First-principles data

crystal; symmetry; system; method; remark; volume per atom [Å^3/atom]
Ga2Pd2YLa; P-3m1; -; MACE-MPA-0 (machine-learned potential); -; 21.6
SnCuScMg; F-43m; -; PET-OMAD-S (machine-learned potential); -; 18.7
SnZnRhRu; F-43m; -; SOGGA11; -; 15.5
Ca2BaP2; P-3m1; ε_[11-20] = +3%, uniaxial; HSE06 hybrid DFT; -; 31.2
Al2CuAgO4; P-6m2; under biaxial strain of -2.4% in the (0001) plane; LDA+U; -; 9.7
CsClF6; R-3m; ε_[11-20] = +1%, uniaxial; r²SCAN+rVV10; -; 17.0
Cu2TeI6; R-3; -; HSE06+D3; -; 36.8
V2Co3Ni; Cmmm; at 10 GPa; WC; -; 10.5
GaIn2BSb2P2; Pmm2; -; r²SCAN+SOC; -; 24.3
IrLiRb2Cl6; I4/m; -; PET-MAD-S 1.6 (machine-learned potential); doubtful; 24.3
Zr3SSe5; P3m1; -; GFN1-xTB (tight binding); doubtful: it relaxed to a cell whose proportions differ from the given one's by over 8%; 23.9
GaAl5SbAs5; P3m1; -4.5% biaxial strain in the (0001) plane; r2SCAN meta-GGA; -; 22.2